1. Gd3TaO7 (P-1): r²SCAN formation energy from the elements -3.63 eV/atom
2. CrSnO₄ (P2₁/c, monoclinic): r²SCAN formation energy from the elements -1.95 eV/atom
3. ordered SnTe₀.₅Se₁.₅ (Pm, monoclinic): r2SCAN+rVV10 formation energy from the elements -0.35 eV/atom
4. U₂O₂Cl₅ (Cmmm, orthorhombic): r2SCAN+U formation energy from the elements -2.50 eV/atom [measured: U2O2Cl5 (phase not stated): formation enthalpy -2197.4 kJ/mol, or -2.5305 eV/atom (single crystal, 298 K)]
5. GaₓRu₁₋ₓSb (x = 0.733) (F4̄3m, cubic), substitutionally disordered alloy: r2SCAN+rVV10 formation energy from the elements 0.04 eV/atom
6. ScₓBi₁₋ₓVO₄ (x = 0.375) (I4₁/amd, tetragonal), substitutionally disordered alloy: r²SCAN formation energy from the elements -2.48 eV/atom
7. (InₓGd₁₋ₓ)₂O₃ (x = 0.875) (Ia3̄, cubic), substitutionally disordered alloy: r²SCAN formation energy from the elements -2.06 eV/atom
8. Cu2CdGeTe2.5Se1.5 (I-42m), random alloy: r2SCAN+rVV10 formation energy from the elements -0.26 eV/atom
9. Sc4C5 (Pbam): r²SCAN formation energy from the elements -0.55 eV/atom
10. SnₓGe₁₋ₓO₂ (x = 0.881) (P4₂/mnm, tetragonal), substitutionally disordered alloy: r²SCAN formation energy from the elements -1.85 eV/atom
11. (InₓLa₁₋ₓ)₂O₃ (x = 0.375) (Ia3̄, cubic), substitutionally disordered alloy: r²SCAN (remark: The cell didn't keep the structure that is given, since its atoms moved up to 0.9 Å from their sites, so its values are those of a distorted form) formation energy from the elements -2.92 eV/atom
12. (CuₓAu₁₋ₓ)₂O (x = 0.625) (Pn3̄m, cubic), substitutionally disordered alloy: r²SCAN formation energy from the elements -0.29 eV/atom
13. Y₂NBr₂Cl (C2/m, monoclinic): r2SCAN+rVV10 formation energy from the elements -2.27 eV/atom
14. Hf₃.₇₅Y₁.₂₅Ge₄ (Pnma, orthorhombic), substitutionally disordered alloy: r²SCAN (remark: The cell didn't keep the structure that is given, since it was strained by 7%, so its values are those of a distorted form) formation energy from the elements -0.77 eV/atom
15. NbₓCr₁₋ₓB₂ (x = 0.5) (P6/mmm, hexagonal), substitutionally disordered alloy: r²SCAN formation energy from the elements -0.53 eV/atom
16. CuScₓGa₁₋ₓO₂ (x = 0.733) (R3̄m, rhombohedral), substitutionally disordered alloy: r²SCAN formation energy from the elements -2.28 eV/atom